First-principles data

Ni₃V₄ (space group P6/mmm) / HSE06 / density of electronic states g(E) within roughly 0.4 eV on either side of the Fermi level 0.702 states/eV per atom
ordered Mg₂.₅Zn₀.₅Ag (space group Pbam), Ga_Zn center, 1 of 4 replaced / LDA / density of electronic states g(E) within roughly 0.4 eV on either side of the Fermi level 0.279 states/eV per atom